Simulation summary

| Formula | Case | Theory | Remark | log10 of the rate constant in s⁻¹ from the adsorbed state at 100 °C | log10 of the rate constant in s⁻¹ from the adsorbed state at 200 °C | log10 of the rate constant in s⁻¹ from the adsorbed state at 300 °C | log10 of the rate constant in s⁻¹ from the adsorbed state at 400 °C |
|---|---|---|---|---|---|---|---|
| GaAs(110), with one OH on each top Ga and one H on each top As | reaction O-H* + SiH3(NiPr2) → O-SiH3* + HNiPr2 (first ligand exchange), 1.35 nm² cell | transition-state theory on rev-vdW-DF2//r²SCAN+rVV10 | r2SCAN+rVV10 missed its lab check on barriers | 4.9 | 6.5 | 7.5 | 8.3 |